First-principles data

the surface reaction C2H2(ads) → 2 CH(ads) on the Si-terminated (210) face of TiSi (lattice parameters b < c < a) was studied in harmonic transition-state theory on rev-vdW-DF2 (remark: this method missed its lab check on barriers), where its log10 of the rate constant of the forward reaction in s⁻¹ at 200 °C equals -0.1, its log10 of the rate constant of the forward reaction in s⁻¹ at 300 °C equals 2.3, its log10 of the rate constant of the forward reaction in s⁻¹ at 400 °C equals 4.0, its log10 kb (s⁻¹ per site, unit coverages) at 300 °C equals 4.8 and its log10 γ at 300 °C, γ = reaction probability per gas-surface collision equals 0.0.

Within PBEsol, tin-doped Hf0.5Zr0.5O2, antipolar orthorhombic phase (Pbca), dopant concentration 18.8% of cation sites (0 GPa, Hf13Zr13Sn6O64 quasirandom supercell, single configuration) (remark: not checked against measurements) is found to have a smallest pseudocubic lattice constant of 5.009 Å, a length of the middle pseudocubic axis of 5.062 Å and a largest pseudocubic lattice parameter of 5.228 Å.

Within transition-state theory on optB88-vdW//r²SCAN+rVV10, the reaction hexyne → C6H9* + H* (by C-H scission; hexyne = 3-hexyne) on clean molybdenum (110) surface (1.12 nm² supercell, gas pressure 10 Pa) (remark: r2SCAN+rVV10 missed its lab check on sticking probabilities; assumes that the H is carried off) is found to have a log10 of the net rate per site in s⁻¹ at 150 °C, ignoring competing reactions of 4.5, a log10 of the net rate per site in s⁻¹ at 250 °C, ignoring competing reactions of 4.4, a log10 of the net rate per site in s⁻¹ at 350 °C, ignoring competing reactions of 4.4 and a log10 of the net rate per site in s⁻¹ at 450 °C, ignoring competing reactions of 4.3.

The etch step (*Si)2(*SiH)SiF + HF(g) + H2O(g) → (*Si)2SiF2 + *SiH2 + H2O(g) (HF breaking the Si-Si dimer bond, with H2O as the proton's relay; doped with As; As in place of a subsurface Si, two bonds from the site) on Si(100)-(2×1):H with one H per dimer atom (computational cell spanning 1.18 nm² in the surface plane) was studied in r²SCAN+rVV10 (remark: a state is metallic, and so sensitive to the k-mesh), where its change in zero-point energy on co-adsorption of the two molecules before they react equals 0.16 eV.

Within ωB97X-D3(BJ), the reactant complex of the gas-phase reaction HfI4 + cyclo[NHSiH2NHSiH2] → Hf(cyclo[NSiH2NHSiH2])I3 + HI (singlet; second reactant: a molecular model of a silazane ring of two Si; surface modeled: silicon nitride) is found to have a H–I separation for the bond created by the reaction of 3.18 Å and a hydrogen-iodine bond order from Mayer analysis for the bond that the reaction forms of 0.00.

Within transition-state theory on r²SCAN+rVV10 with PBEsol's prefactor, a single Cu adatom on Cu(100) with a 3:1 Cu:Ti mixed surface layer (remark: not checked against measurements; the added element's arrangement is assumed) is found to have a Γ_hop per path in the easiest direction at 25 °C of 68 s⁻¹, a Γ_hop per path in the easiest direction at 100 °C of 10000 s⁻¹, a Γ_hop per path in the easiest direction at 250 °C of 3.2e+06 s⁻¹ and a Γ_hop per path in the easiest direction at 400 °C of 7.8e+07 s⁻¹.

Within r²SCAN+rVV10//rev-vdW-DF2, the loss of one O atom from adsorbed CHCHO to the Ru(0001) surface, leaving C2H2* and O* (remark: the same calculation in rev-vdW-DF2 missed its lab check) is found to have a forward activation barrier from the adsorbed reactant of 0.98 eV.

the MoOF4···Si(OH)(CH3)(OSiH3)2 pre-reactive complex leading to Mo(OSi(CH3)(OSiH3)2)(OH)F4 in the gas phase (singlet; second reactant: a molecular model of a silanol beside a methyl; surface modeled: a low-k organosilicate) was studied in r²SCAN-D4//ωB97X-D3(BJ) (remark: not checked against measurements), where its H − H(separated reactants) at 298 K equals -74.7 kJ/mol.